otherwise clean 2×2 adatom reconstruction of Si(111), reaction H* + H* → H2(g) (recombinative desorption) at an adatom and the nearest rest atom (Si-H and Ge-H), 1.54 nm² cell by r2SCAN+rVV10 => H-H distance at the transition state (a bond that the reaction forms) 0.98 Å, Si-H distance at the transition state (a bond that the reaction breaks) 1.80 Å, Ge-H distance at the transition state (a bond that the reaction breaks) 1.88 Å, lower bound on the transition state's imaginary frequency 571 cm-1
H-capped silicon (100)-(2×1) surface, one H on each atom of the dimers, reaction Si-H* + GeH4 → Si-GeH3* + H2, 1.18 nm² cell by r2SCAN+rVV10 => H-H distance at the transition state (a bond that the reaction forms) 0.88 Å, Ge-Si distance at the transition state (a bond that the reaction forms) 3.10 Å, Si-H distance at the transition state (a bond that the reaction breaks) 1.90 Å, Ge-H distance at the transition state (a bond that the reaction breaks) 1.90 Å, lower bound on the transition state's imaginary frequency 646 cm-1